Calculated properties

Compound  Functional  Remark  Nitrogen-hydrogen distance in the activated complex (bond being broken) [Å]  ν$_{imag}$ of the transition state (magnitude, slab frozen) [cm⁻¹]  net atomic Bader charges summed over the adsorbate in the transition state [e]  Zero-point energy correction to the forward activation energy [eV]
Hf(NH)Cl$_2$* → HfNCl$_2$* + H* on Hf/N-terminated HfN(100)  rev-vdW-DF2  the barrier may be too low, as DFT didn't follow the whole path  1.38  1301  -1.16  -0.12